Within HISS, 2 H added to a Ga vacancy near the interface of a-Al2O3 deposited on a-InGaZnO4 (distance from interface 1 into the amorphous InGaZnO4: 2.2 Å) (remark: one site in one model; a metastable level in HSE06; includes a wider rearrangement of the stack; the same calculation in HSE06 missed its lab check) is found to have a transition level above valence band of amorphous InGaZnO4 (+3/+2) of 1.69 eV and a transition level above valence band of amorphous InGaZnO4 (+2/+1) of 1.24 eV.
Within HISS, N on O's site near the interface of amorphous SiO2 on amorphous InGaZnO4 (3.0 Å into the amorphous InGaZnO4 from interface 1) (remark: one site in one model; a metastable level in HSE06; includes a wider rearrangement of the stack; its depth differs with its charge; the same calculation in HSE06 missed its lab check) is found to have a transition level above valence band of amorphous InGaZnO4 (+2/+1) of 1.63 eV.
defect complex of C_O and H near the interface of amorphous HfO2 on amorphous InGaZnO4 (distance from interface 1 into the amorphous InGaZnO4: 6.7 Å) was studied in TASK (remark: one site in one model; the glass itself may hold the carrier; the passivant doesn't stay bonded at the defect; a nearby site is lower; a lower state of another sort isn't counted; includes a wider rearrangement of the stack; an unsure charge correction; the same calculation in HSE06 missed its lab check), where its transition level above valence band of amorphous InGaZnO4 (+7/-1) equals 1.59 eV.